Simulation summary

Task: estimate the r2SCAN result for Li2EuIrIn2 [Cmcm].
Answer: volume 23.7 Å³ per atom